Calculated properties

- L12 Cu₃Pd (Pm3̄m): r²SCAN+SOC (remark: not checked against measurements) ballistic conductance per unit area across the (001) plane 0.864 ×10¹⁵ S/m², ballistic conductance per unit area across the (110) plane 0.934 ×10¹⁵ S/m², ballistic conductance per unit area across the (111) plane 0.910 ×10¹⁵ S/m², ballistic conductance per area, mean over all planes 0.904 ×10¹⁵ S/m²
- orthorhombic WYC₂ (Pnma), at the r2SCAN equilibrium geometry, lattice constants ordered b < a < c: DFT (PBEsol) ballistic conductance per unit area across the (111) plane 0.372 ×10¹⁵ S/m²
- orthorhombic Pt₂ScSi (Cmcm), r²SCAN geometry, a < c < b setting: DFT (PBEsol) ballistic conductance per unit area across the (001) plane 0.267 ×10¹⁵ S/m², ballistic conductance per unit area across the (100) plane 0.468 ×10¹⁵ S/m², ballistic conductance per unit area across the (010) plane 0.238 ×10¹⁵ S/m², ballistic conductance per unit area across the (110) plane 0.457 ×10¹⁵ S/m², ballistic conductance per unit area across the (101) plane 0.422 ×10¹⁵ S/m², ballistic conductance per unit area across the (011) plane 0.271 ×10¹⁵ S/m²
- tetragonal Cu₂As (P4/nmm): r²SCAN+SOC (remark: not checked against measurements) ballistic conductance per unit area across the (001) plane 0.610 ×10¹⁵ S/m², ballistic conductance per unit area across the (100) plane 0.767 ×10¹⁵ S/m², ballistic conductance per unit area across the (110) plane 0.763 ×10¹⁵ S/m², ballistic conductance per unit area across the (101) plane 0.717 ×10¹⁵ S/m², ballistic conductance per unit area across the (111) plane 0.740 ×10¹⁵ S/m², ballistic conductance per area, mean over all planes 0.718 ×10¹⁵ S/m²
- KNb4O6 (P4/mmm), r2SCAN structure: r2SCAN meta-GGA ballistic conductance per unit area across the (001) plane 0.340 ×10¹⁵ S/m², ballistic conductance per unit area across the (100) plane 0.375 ×10¹⁵ S/m², ballistic conductance per unit area across the (110) plane 0.327 ×10¹⁵ S/m², ballistic conductance per unit area across the (101) plane 0.396 ×10¹⁵ S/m², ballistic conductance per unit area across the (111) plane 0.359 ×10¹⁵ S/m²
- klockmannite CuSe (P63/mmc), r2SCAN structure: r²SCAN+SOC ballistic conductance per unit area across the (0001) plane 0.130 ×10¹⁵ S/m², ballistic conductance per unit area across the (101̄0) plane 0.371 ×10¹⁵ S/m², ballistic conductance per unit area across the (112̄0) plane 0.376 ×10¹⁵ S/m², ballistic conductance per unit area across the (101̄1) plane 0.364 ×10¹⁵ S/m²
- orthorhombic Ga₂NiLa (Cmmm), r²SCAN geometry, a < c < b setting: r²SCAN+SOC ballistic conductance per unit area across the (111) plane 0.637 ×10¹⁵ S/m²
- cubic Rh₃ScC (Pm3̄m), crystal structure from r2SCAN: HSE06 hybrid DFT (remark: its Fermi surface is small, so slight doping could change this greatly) ballistic conductance per unit area across the (001) plane 0.0318 ×10¹⁵ S/m², ballistic conductance per unit area across the (110) plane 0.0286 ×10¹⁵ S/m², ballistic conductance per unit area across the (111) plane 0.0287 ×10¹⁵ S/m²